First-principles data

When Si on C's site near the interface of nitrided SiO2 on the polar faces of 4H-SiC (0.7 Å into the 4H-SiC from interface 1, the Si face, (0001), of 4H-SiC against nitrided SiO2, at a site bonded to 4 Si) is calculated with TASK (remark: one site in one model; one charge is only metastable; includes a wider rearrangement of the stack; its rebonding leaves an atom further out short of a bond; not converged with the cell's size; the same calculation in HSE06 missed its lab check), the transition level above valence band of 4H-SiC (+4/+2) is -0.87 eV.